First-principles data

hexagonal Zr3PtPdNiCd3 (space group P-62m, No. 189) by r²SCAN => E_form -0.50 eV/atom
cubic LiTaRhTl (space group F-43m, No. 216) by BLYP => E_form -0.08 eV/atom